Computed values

Within r2SCAN+rVV10, the etch step (*Si)2(*SiH)SiCl + Cl(g) → (*Si)(*SiH)SiCl2 + *Si• (Cl• breaking the Si-Si back bond) on Si(100)-(2×1):H with one H on each dimer atom (A = 1.18 nm² per surface cell) (remark: not checked against measurements; without the halogen atom's spin-orbit coupling) is found to have a reaction energy relative to the separated reactants of -1.64 eV. Within r2SCAN with semicore states, an In atom (bonded to 5 O at 2.09 to 2.32 Å) in amorphous In-Ga oxide (In:Ga = 1:2) (defect-free, quenched sample 5) (remark: such values missed their lab check, which had only other elements; a learned potential made the glass; the sign means little, as η is near 1) is found to have a ¹¹⁵In nuclear quadrupole coupling constant (C_Q) of 219 MHz.